Calculated properties

Formula & Symmetry & Functional & Magnetic moment per atom [μB per atom] \\
\hline
Mg3Zn3Y4Mn2 & I4/mmm & AM05 & 0.56 \\